the aqueous cleavage of the Si-O bond of Si(CH2Cl)(CH3)2-OSiH3 (a cluster model of a silylated oxide or low-k film) by HF2⁻, 3 further explicit waters, etchant at 1 mol/L, associative path; r2SCAN-D4/SMD//B3LYP-D4 (remark: this method missed its lab check); effective activation Gibbs energy at 25 °C (maximum rise above the lowest preceding minimum, reactants included): 72.5 kJ mol⁻¹; log10(k_Eyring/s⁻¹) per bond at 25 °C with 1 mol/L etchant: 0.1
oxidation by aqueous ClO⁻ of the Si-Si bond at a (100)-like Si(OH)2-Si edge site of the H-terminated Si10 cage model of silicon, oxidation by a one-step mechanism, 1 mol dm⁻³ etchant, 3 explicit water molecules added; PBE0-D3(BJ)/SMD//B3LYP-D4 (remark: this method missed its lab check; only the oxidant's O transfer was searched, and its Cl transfer may be much faster); effective activation Gibbs energy at 25 °C (maximum rise above the lowest preceding minimum, reactants included): 39.1 kJ mol⁻¹; log10(k_Eyring/s⁻¹) per bond at 25 °C with 1 mol/L etchant: 5.9
aqueous-phase hydrolysis of the Ti-O linkage by H3O⁺ in the Ti(OH)3-OTi(OH)3 cluster representing TiO2, etchant 1 mol dm⁻³, 1 additional explicit solvent water, hydrolytic cleavage; r2SCAN-D4/SMD//B3LYP-D4 (remark: this method missed its lab check; the metal has fewer neighbors than in many solids, so may react far more easily than its film; the metal may hold too few waters; with so few waters the barrier may be far off; ωB97M-V's barriers on metals are below measured ones; forms with a further bridge, which can be much lower, were left out); effective activation Gibbs energy at 25 °C (maximum rise above the lowest preceding minimum, reactants included): 58.2 kJ mol⁻¹; log10(k_Eyring/s⁻¹) per bond at 25 °C with 1 mol/L etchant: 2.6
the aqueous cleavage of the Al-O bond of Al(OH)2(H2O)-OSi(OH)3 (a cluster model of a silicate of Al) by water (helped by NH3), 3 further explicit waters, etchant at 1 mol/L, hydrolysis; PBE0-D3(BJ)/SMD//B3LYP-D4 (remark: this method missed its lab check; the metal has fewer neighbors than in many solids, so may react far more easily than its film; the metal may hold too few waters; ωB97M-V's barriers on metals are below measured ones; forms with a further bridge, which can be much lower, were left out); effective activation Gibbs energy at 25 °C (maximum rise above the lowest preceding minimum, reactants included): 73.7 kJ mol⁻¹; log10(k_Eyring/s⁻¹) per bond at 25 °C with 1 mol/L etchant: -0.1
cleavage of the Ti–O bond by H3PO4 in water for the Ti(OH)2F-OTi(OH)3 cluster model of TiO2, 3 additional explicit waters, etchant concentration 1 mol/L, via initial coordination of the entering group to the metal; r2SCAN-D4/SMD//B3LYP-D4 (remark: this method missed its lab check; the vibrations don't confirm a saddle; the metal has fewer neighbors than in many solids, so may react far more easily than its film; the metal may hold too few waters; ωB97M-V's barriers on metals are below measured ones; forms with a further bridge, which can be much lower, were left out); effective activation Gibbs energy at 25 °C (maximum rise above the lowest preceding minimum, reactants included): 46.1 kJ mol⁻¹; log10(k_Eyring/s⁻¹) per bond at 25 °C with 1 mol/L etchant: 4.7
aqueous cleavage of the Si-O bond of Si(OH)3-OB(OH)3⁻ (a cluster model of borosilicate glass) by water (helped by NH3), with 3 extra explicit water molecules and 1 M etchant, via an associative route; ωB97M-V/C-PCM//B3LYP-D4 (remark: this method missed its lab check); effective activation Gibbs energy at 25 °C (maximum rise above the lowest preceding minimum, reactants included): 68.1 kJ mol⁻¹; log10(k_Eyring/s⁻¹) per bond at 25 °C with 1 mol/L etchant: 0.9
aqueous cleavage of the Si-H bond of Si-H at a corner of a ten-atom cage cut from silicon and capped with H, as on a (111) face (a cluster model of silicon) by HF2⁻ with NH4⁺, 1 M pre-complexed etchant, +3 explicit H2O, direct reaction, no adduct formed; ωB97M-V/SMD//B3LYP-D4 (remark: this method missed its lab check); effective activation Gibbs energy at 25 °C (maximum rise above the lowest preceding minimum, reactants included): 125.2 kJ mol⁻¹; log10 of the Eyring rate constant per bond (s⁻¹) at 25 °C and 1 M preassociated etchant: -9.1
the aqueous cleavage of the Si-O bond of Si(OSiH3)F2-OSiH3 (a cluster model of SiO2) by OH⁻, 6 further explicit waters, etchant at 1 mol/L, a second alternative to the lowest path found, associative path; ωB97M-V/C-PCM//B3LYP-D4 (remark: this method missed its lab check); effective activation Gibbs energy at 25 °C (maximum rise above the lowest preceding minimum, reactants included): 65.6 kJ mol⁻¹
the aqueous cleavage of the Si-N bond of SiCl(OH)2-NHSiH3 (a cluster model of nitride with leftover Cl) by H2F3⁻, 3 further explicit waters, etchant at 1 mol/L, associative path; ωB97M-V/SMD//B3LYP-D4 (remark: this method missed its lab check; ωB97M-V's Si-N barriers are far below those from measured etch rates); effective activation Gibbs energy at 25 °C (maximum rise above the lowest preceding minimum, reactants included): 33.5 kJ mol⁻¹; log10(k_Eyring/s⁻¹) per bond at 25 °C with 1 mol/L etchant: 6.9; log10 k_Eyring (second order, per bond, k in L mol⁻¹ s⁻¹, dilute limit, 25 °C): 6.9
the aqueous cleavage of the Si-Si bond of Si(OH)2-Si on an edge of a ten-atom cage cut from silicon and capped with H, as on a (100) face (a cluster model of silicon) by F⁻ with NH4⁺, 3 further explicit waters, etchant at 1 mol/L, its parts already together, associative path; LC-ωPBE-D3(BJ)/SMD//B3LYP-D4 (remark: this method missed its lab check); effective activation Gibbs energy at 25 °C (maximum rise above the lowest preceding minimum, reactants included): 51.2 kJ mol⁻¹; log10 of the Eyring rate constant per bond (s⁻¹) at 25 °C and 1 M preassociated etchant: 3.8
HF-induced gallium–oxygen bond cleavage in [Ga(OH)3–OSi(OH)3]⁻ (a molecular model of gallium silicate) in aqueous medium, extra explicit H2O: 3, etchant: 1 mol/L, path: alternative to lowest found, mechanism: metal binds incoming group first; ωB97M-V/SMD//B3LYP-D4 (remark: this method missed its lab check; the metal has fewer neighbors than in many solids, so may react far more easily than its film; the metal may hold too few waters; ωB97M-V's barriers on metals are below measured ones; forms with a further bridge, which can be much lower, were left out); effective activation Gibbs energy at 25 °C (maximum rise above the lowest preceding minimum, reactants included): 57.9 kJ mol⁻¹
oxidative attack of H2O2 on the In–As bond of the In(OH)2(H2O)–AsH2 cluster model of InAs in water, 1 M etchant solution, multistep oxidation mechanism, no additional H₂O modeled explicitly; PBE0-D3(BJ)/SMD//B3LYP-D4 (remark: this method missed its lab check; B3LYP-D4 and ωB97M-V disagree, so the saddle may be misplaced; the metal has fewer neighbors than in many solids, so may react far more easily than its film; the metal may hold too few waters; ωB97M-V's barriers on metals are below measured ones); effective activation Gibbs energy at 25 °C (maximum rise above the lowest preceding minimum, reactants included): 100.5 kJ mol⁻¹; log10(k_Eyring/s⁻¹) per bond at 25 °C with 1 mol/L etchant: -4.8
cleavage of the Ge–O bond by H3PO4 in water for the Ge(OH)3-OGe(OH)3 cluster model of GeO2, with 6 extra explicit water molecules and 1 M etchant, via an associative route; ωB97M-V/C-PCM//B3LYP-D4 (remark: this method missed its lab check; B3LYP-D4 and ωB97M-V disagree, so the saddle may be misplaced); effective activation Gibbs energy at 25 °C (maximum rise above the lowest preceding minimum, reactants included): 56.8 kJ mol⁻¹; log10(k_Eyring/s⁻¹) per bond at 25 °C with 1 mol/L etchant: 2.9
Si-N bond scission by aqueous HF in Si(OH)3-NH2 (a model cluster for Si3N4), A-type (associative) path, +1 explicit H2O, 1 M etchant; r2SCAN-D4/SMD//B3LYP-D4 (remark: this method missed its lab check; another of the molecules may react from a side branch more easily; ωB97M-V's Si-N barriers are far below those from measured etch rates); effective activation Gibbs energy at 25 °C (maximum rise above the lowest preceding minimum, reactants included): 22.5 kJ mol⁻¹; log10(k_Eyring/s⁻¹) per bond at 25 °C with 1 mol/L etchant: 8.8
the aqueous cleavage of the Ge-Si bond of Ge(SiH3)3-SiH3 (a cluster model of SiGe) by F⁻ with NH4⁺, 3 further explicit waters, etchant at 1 mol/L, its parts already together, an alternative to the lowest path found, direct path with no adduct; ωB97M-V/SMD//B3LYP-D4 (remark: this method missed its lab check; ωB97M-V's barriers for Ge and SiGe are far above those from measured etch rates); effective activation Gibbs energy at 25 °C (maximum rise above the lowest preceding minimum, reactants included): 198.6 kJ mol⁻¹
cleavage of the Ga–P bond by H3PO4 in water for the Ga(OH)2(H2O)-PH2 cluster model of GaP, 1 extra explicit water, etchant concentration 1 mol dm⁻³, route on which the metal binds the new group first; ωB97M-V/SMD//B3LYP-D4 (remark: this method missed its lab check; the metal has fewer neighbors than in many solids, so may react far more easily than its film; the metal may hold too few waters; ωB97M-V's barriers on metals are below measured ones); effective activation Gibbs energy at 25 °C (maximum rise above the lowest preceding minimum, reactants included): 63.5 kJ mol⁻¹; log10(k_Eyring/s⁻¹) per bond at 25 °C with 1 mol/L etchant: 1.7
bond-breaking attack of HF with H3O⁺ on the Si–Si bond of the Si model cluster SiHF2-SiH3 in water, 1 M pre-complexed etchant, +3 explicit H2O, associative route; ωB97M-V/C-PCM//B3LYP-D4 (remark: this method missed its lab check); effective activation Gibbs energy at 25 °C (maximum rise above the lowest preceding minimum, reactants included): 138.1 kJ mol⁻¹; log10 of the Eyring rate constant per bond (s⁻¹) at 25 °C and 1 M preassociated etchant: -11.4
W–O bond cleavage in WO2(OH)-OWO2OH (a cluster model of WO3) by aqueous NH2OH attacking through its O atom, extra explicit H2O: 3, etchant: 1 mol/L, path: alternative to lowest found, mechanism: metal binds incoming group first; PBE0-D3(BJ)/SMD//B3LYP-D4 (remark: this method missed its lab check; the metal has fewer neighbors than in many solids, so may react far more easily than its film; the metal may hold too few waters; ωB97M-V's barriers on metals are below measured ones; forms with a further bridge, which can be much lower, were left out); effective activation Gibbs energy at 25 °C (maximum rise above the lowest preceding minimum, reactants included): 43.6 kJ mol⁻¹
hydrolytic cleavage of the Si-C linkage of Si(OH)3-CF3 by H3O⁺(aq) (cluster model, low-k film as deposited or plasma-treated), 1 M etchant, 3 more waters treated explicitly, associative channel, distinct from the lowest-lying path found; ωB97M-V/SMD//B3LYP-D4 (remark: this method missed its lab check; probably too high, as the hydronium must stay beside the bond); effective activation Gibbs energy at 25 °C (maximum rise above the lowest preceding minimum, reactants included): 153.9 kJ mol⁻¹
SiON wet-etch step in which H3PO4 and H3O⁺ jointly cleave the Si-O bond of the model cluster Si(NH2)3-OSiH3 in water, 1 M pre-complexed etchant, +3 explicit H2O, associative route; r2SCAN-D4/SMD//B3LYP-D4 (remark: this method missed its lab check; probably overstates the barrier, as another protonated group would leave first); effective activation Gibbs energy at 25 °C (maximum rise above the lowest preceding minimum, reactants included): 71.6 kJ mol⁻¹; log10 of the Eyring rate constant per bond (s⁻¹) at 25 °C and 1 M preassociated etchant: 0.2
H2O2 oxidation of the Si–H bond of the Si model cluster SiH(SiH3)2–H in water, microsolvated by 2 additional waters, etchant at 1 mol L⁻¹, alternative to the lowest-energy path found, oxidation in a single step; ωB97M-V/C-PCM//B3LYP-D4 (remark: this method missed its lab check; a closed shell was kept, though an open one is lower; probably too high, as this functional overestimates saddles with a long O-O bond); effective activation Gibbs energy at 25 °C (maximum rise above the lowest preceding minimum, reactants included): 184.7 kJ mol⁻¹
the aqueous oxidation of the Al-As bond of AlCl2(H2O)-AsH2 (a cluster model of AlAs) by H2O2, 3 further explicit waters, etchant at 1 mol/L, multistep oxidation; ωB97M-V/SMD//B3LYP-D4 (remark: this method missed its lab check; B3LYP-D4 and ωB97M-V disagree, so the saddle may be misplaced; probably too high, as this functional overestimates saddles with a long O-O bond; the metal has fewer neighbors than in many solids, so may react far more easily than its film; the metal may hold too few waters; ωB97M-V's barriers on metals are below measured ones); effective activation Gibbs energy at 25 °C (maximum rise above the lowest preceding minimum, reactants included): 86.2 kJ mol⁻¹; log10(k_Eyring/s⁻¹) per bond at 25 °C with 1 mol/L etchant: -2.3
the aqueous cleavage of the Si-N bond of Si(OSiH3)3-NHSiH3 (a cluster model of silicon oxynitride) by water (helped by NH3), 3 further explicit waters, etchant at 1 mol/L, associative path; r2SCAN-D4/SMD//B3LYP-D4 (remark: this method missed its lab check; ωB97M-V's Si-N barriers are far below those from measured etch rates); effective activation Gibbs energy at 25 °C (maximum rise above the lowest preceding minimum, reactants included): 49.9 kJ mol⁻¹; log10(k_Eyring/s⁻¹) per bond at 25 °C with 1 mol/L etchant: 4.1
breaking of the In-As bond in a cluster model of InAs, In(OH)2(H2O)-AsH2, on reaction with OH⁻ in the aqueous phase, 2 additional explicit solvent waters, etchant standard state 1 mol/L, alternative (non-minimum) pathway, hydrolytic; LC-ωPBE-D3(BJ)/SMD//B3LYP-D4 (remark: this method missed its lab check; a structure keeps a stray imaginary mode; the vibrations don't confirm a saddle; the metal has fewer neighbors than in many solids, so may react far more easily than its film; the metal may hold too few waters; ωB97M-V's barriers on metals are below measured ones); effective activation Gibbs energy at 25 °C (maximum rise above the lowest preceding minimum, reactants included): 116.6 kJ mol⁻¹